Calculated properties

Within r2SCANh, NbSe3 (P21/m) (remark: perhaps far from converged in the k-mesh) is found to have a c33 of 71.9 GPa, a c44 of 32.2 GPa and a c66 of 12.5 GPa. TbN (Fm-3m) was studied in LAK, where its c33 equals 322 GPa, its c44 equals 126 GPa and its c66 equals 126 GPa. dhcp lanthanum metal was studied in PBE+D3, where its c33 equals 59.4 GPa, its c44 equals 15.8 GPa and its c66 equals 17.8 GPa. famatinite-type Cu₃SbSe₄ was studied in r2SCAN0, where its c33 equals 87.8 GPa, its c44 equals 39.4 GPa and its c66 equals 40.2 GPa.